Task: estimate the r2SCAN+rVV10 result for the (010) surface of beta-ReCl4 [P2/c] (ending in 2 Cl over 2 Cl).
Answer: tensile surface stress averaged over directions 0.0 N/m

Task: estimate the r2SCAN+rVV10 result for the (110) face of In₅As₃S₃ [Pmm2, no. 25] (terminated by a half layer of In, with S beneath).
Answer: tensile surface stress averaged over directions 0.6 N/m

Task: estimate the r2SCAN+rVV10 result for the (60-1) face of SrBi₂O₄ [C2/m, no. 12] (Bi-terminated, with O (out of 4 O), a half layer of O, Bi, Sr, Bi, a half layer of O, 3 O (out of 4 O), Bi and Sr beneath).
Answer: tensile surface stress averaged over directions 0.2 N/m

Task: estimate the r2SCAN meta-GGA result for the (100) face of In₂IrO₆ [P4₂/mnm, no. 136] (O-terminated, with 2 O beneath).
Answer: tensile surface stress averaged over directions 0.1 N/m

Task: estimate the r2SCAN meta-GGA result for the (111) face of perovskite MgNi₃C (terminated by a half layer of C, with MgNi₃ beneath).
Answer: tensile surface stress averaged over directions 2.0 N/m

Task: estimate the r2SCAN+rVV10 result for the (131) face of Sn₅S₆ [C2/m, no. 12] (Sn₅S₆-terminated, with Sn₅S₆ beneath).
Answer: tensile surface stress averaged over directions -0.6 N/m

Task: estimate the r2SCAN meta-GGA result for the (01-12) face of Zr₂VFe₃ [R-3m, no. 166] (terminated by a half layer of VFe, with Zr beneath).
Answer: tensile surface stress averaged over directions 1.9 N/m

Q: What does r2SCAN meta-GGA give for the (001) face of V₅CrSi₂ [P-4m2, no. 115] (terminated by a half layer of V, with V₂Si beneath)?
A: The tensile surface stress averaged over directions is 2.1 N/m.

Task: estimate the r2SCAN meta-GGA result for the (10-10) face of Cu₁₀Sn₃ [P6₃/m, no. 176] (terminated by 2 Cu, with Cu₅Sn beneath).
Answer: tensile surface stress averaged over directions 2.3 N/m

Task: estimate the r2SCAN meta-GGA result for the (101) face of La₂MgO₄ [I4/mmm, no. 139] (terminated by a half layer of MgO, with O beneath).
Answer: tensile surface stress averaged over directions 0.5 N/m

Task: estimate the r2SCAN meta-GGA result for the (101) face of La₃Nb₂N₆ [I4/mmm, no. 139] (NbN-terminated, with N beneath).
Answer: tensile surface stress averaged over directions 2.3 N/m

Q: What does r2SCAN meta-GGA give for the (110) face of Nb₆InSb [Pm-3, no. 200] (terminated by a half layer of InSb, with 2 Nb beneath)?
A: The tensile surface stress averaged over directions is 2.9 N/m.